{"compound": "hydroxylated hexagonal La₂O₃(0001) (10.0 OH/nm²)", "system": "surface O atom (bonded to 3 La, and to Zr of the adsorbate; 0.9 Å below the adsorbate-free surface's top heavy atom) beside the adsorbed product of the step O-H* + ZrCl4 → O-ZrCl3* + HCl, adsorption density 0.83 nm⁻²", "method": "r²SCAN on r²SCAN+rVV10 geometries", "remark": "one of several forms of this termination; the surface is metastable, as it has a lower form; the product may have lower forms", "ground-state q_Bader(O) [e]": -1.29}
{"compound": "α-Al2O3", "space_group": "R-3c", "system": "Hf on Al's site next to a vacancy of O, charge +1", "method": "DFT-r2SCAN", "remark": "the vacancy's electrons may be shared out unevenly", "Bader partial charge q on one oxygen atom lying 3.3 Å from the defect center [e]": -1.70}
{"compound": "monoclinic HfO2", "space_group": "P21/c", "system": "La on Hf's site next to Nb on Hf's site, charge 0, atom: O with 1 Nb at 1.87 Å, 1 Hf at 2.17 Å and 1 La at 2.32 Å, 1.9 Å from the defect", "method": "DFT-r2SCAN", "O Bader charge q (ground state) [e]": -1.19, "Δq_Bader(O) relative to the pristine bulk [e]": 0.10}
{"compound": "monoclinic O₂Zr", "space_group": "P2₁/c", "system": "F substitutional on O adjacent to a Ti substitutional on Zr, O site (3 × Zr, 2.05–2.16 Å), q = +1", "method": "DFT-r2SCAN", "Bader partial charge q on one oxygen atom lying 2.0 Å from the defect center [e]": -1.25, "Bader partial charge q on one oxygen atom lying 2.1 Å from the defect center [e]": -1.21, "Bader partial charge q on one oxygen atom lying 2.2 Å from the defect center [e]": -1.30, "Bader partial charge q on one oxygen atom lying 2.4 Å from the defect center [e]": -1.33, "Bader partial charge q on one zirconium atom lying 2.8 Å from the defect center [e]": 2.67, "Bader partial charge q on one oxygen atom lying 2.9 Å from the defect center [e]": -1.29}